Simulation summary

Task: estimate the rev-vdW-DF2 result for tetragonal Ca$_2$ClFAt$_2$ [P-4m2, No. 115] (remark: doubtful: the cell and its end members may not have kept one structure).
Answer: energy of mixing from CaFAt and CaClAt in the P4/nmm structure 96.76 meV/atom

Task: estimate the r2SCAN+D3(BJ)-ATM result for tetragonal Ca$_4$ClF$_3$At$_4$ [I-42m, No. 121] (remark: doubtful: the cell and its end members may not have kept one structure).
Answer: energy of mixing from CaFAt and CaClAt in the P4/nmm structure 49.71 meV/atom

Task: estimate the rVV10 result for Ca4Cl3FAt4 [I-42m] (remark: doubtful: the cell and its end members may not have kept one structure).
Answer: energy of mixing from CaFAt and CaClAt in the P4/nmm structure 45.37 meV/atom